At the r2SCAN level, Mn$_{2}$Pt$_{5}$Zn (space group No. 55) shows an a-axis lattice constant of 5.470 Å, a b-axis lattice constant of 10.91 Å, a cell length c of 3.949 Å, a mass density of 16.21 g/cm3, a mean nearest-neighbour distance of 2.676 Å and a min. internuclear distance of 2.643 Å.

At the HSE06 level, the MnCo$_{3}$B$_{2}$(110) surface (space group No. 42) (3.6 Å film) (remark: doubtful) shows a workfunction of 4.0 eV.

According to r2SCAN, the (110) surface of AuAg4 (space group I4/mmm) (6.1 Å film) has a mean nearest-neighbour distance of 2.860 Å, a slab thickness between the outermost nuclei of 4.073 Å and a min. internuclear distance of 2.847 Å.

At the r²SCAN+rVV10 level, Ti4FeNi (space group Cmmm) shows a mean atomic volume of 14 A^3/atom.

According to PBEsol, CoPt$_{3}$Cu$_{3}$Ni (space group No. 5) (remark: doubtful: it relaxed to a cell whose proportions differ from the given one's by over 8%) has a mean atomic volume of 13 A^3/atom.

According to r2SCAN, Ho$_{2}$Fe$_{6}$BC$_{3}$ (space group No. 187) (remark: doubtful: it relaxed to a cell whose proportions differ from the given one's by over 8%) has a density of states within about 0.4 eV of the Fermi energy of 0.969 states/eV per atom, a degree of spin polarisation around E$_{F}$ of -69.82 %, a maximum atom-resolved spin moment of 3.519 Bohr magnetons and an excess enthalpy over a mechanical mixture of P6/mmm HoFe$_{3}$B$_{2}$ and P6/mmm HoFe$_{3}$C$_{2}$ of 4.845 meV/atom.

At the HISS level, Hf$_{4}$AlC$_{2}$Se (space group No. 187) shows a theoretical band gap E$_{g}$ of 0.0 eV.

At the AM05 level, the D022-TiNi$_{3}$(100) surface (3.5 Å film) shows a theoretical band gap E$_{g}$ of 0.0 eV.

According to r²SCAN+rVV10, a germanium substitutional on gallium in a sheet of HgGaTeI (1 in 9) (remark: doubtful) has a workfunction of 4.4 eV.

At the PBEsol level, BaInGa$_{2}$Ge (space group No. 5) shows a formation energy of -0.4 eV atom⁻¹.

At the PBEsol level, Mg5In6Al (space group Immm) shows a mean atomic volume of 22 A^3/atom.

At the r²SCAN+rVV10 level, the (11-20) surface of CoOsF6 (space group R-3) (5.2 Å film) shows a total magnetic moment per atom of 0.9 μB/atom.

According to r2SCAN, RbMnCl3 (space group P4/mbm) (remark: not the ground state) has a mean atomic volume of 26 A^3/atom.

At the PBEsol level, a neutral arsenic antisite on the copper site (4-fold site) in La$_{2}$Cu$_{3}$AuAs$_{4}$ (space group No. 115) (40-atom cell, from the pure elements) shows a formation energy of 1.5 eV.

At the HSE06 level, the ScHf$_{4}$N$_{4}$(001) surface (space group No. 87) (9.0 Å film) shows a theoretical band gap E$_{g}$ of 0.0 eV.

According to PET-OMat-S (machine-learned potential), a tin substitutional on palladium in SrZrPdTe$_{3}$ (space group No. 11) (1 in 4) has a substitution energy E$_{sub}$ of 1.5 eV.